Computed values

r2SCAN gives a Ni-for-Ga substitution (Ni_{Ga}) in Ga2Se2Te (space group I4_1md) (1/16 substitution) (remark: doubtful: the moment doesn't fit the electron count, so bands are partly filled on this k-mesh) a total magnetization of the cell of 1.25 μ_B and a largest atomic spin magnetic moment of 1.184 μ_B.
r2SCAN gives a neutral Te vacancy (site 2 of 2) in Y8CGe3Te4 (space group R-3m) (32-atom cell) (remark: doubtful: the moment doesn't fit the electron count, so bands are partly filled on this k-mesh) a total magnetization of the cell of 0.985 μ_B and a largest atomic spin magnetic moment of 0.031 μ_B.
PBEsol predicts that a Ga-for-Zn substitution (Ga_{Zn}) (site 2 of 4) in Mg2Zn4S5Se (space group Cm) (1/12 substitution) (remark: doubtful) has a total magnetization of the cell of 0.252 μ_B and a largest atomic spin magnetic moment of 0.056 μ_B.
HSE06 gives a Sb-for-Te substitution (Sb_{Te}) in Ba2Ag2SeTeF2 (space group P4mm) (1/4 substitution) (remark: doubtful) a total magnetization of the cell of 1 μ_B.